According to r2SCAN+rVV10, wurtzite GaN with 41.7% Gd on the cation sublattice (relaxed lattice parameters and positions (zero stress), one Ga$_{28}$Gd$_{20}$N$_{48}$ SQS, no configurational averaging) has an average Bader charge per Ga atom of 1.60 e, an average Bader charge per Gd atom of 1.87 e and an average Bader charge per N atom of -1.71 e.

At the r2SCAN+rVV10 level, wurtzite GaN with Zn on 8.33% of the cation sites and Ti on 8.33% of the cation sites ((0001) film at -2% biaxial strain, one quasi-random Ga40Zn4Ti4N48 cell) shows an average Bader charge per Ga atom of 1.67 e, an average Bader charge per Zn atom of 1.12 e, an average Bader charge per Ti atom of 2.03 e and an average Bader charge per N atom of -1.66 e.